## XeF2 adsorbed on GaN(0001), with NH2 on three in four of the top Ga atoms and NH3 on the rest, coverage 0.95 per nm², intact
r²SCAN+rVV10 results
remark: the slab has an unscreened polarization field; at best metastable, as a reacted form is lower in r2SCAN+rVV10
shortest nonbonded distance from adsorbate Xe to surface H: 3.09 Å
largest change in Xe-F bond length on adsorption: 0.022 Å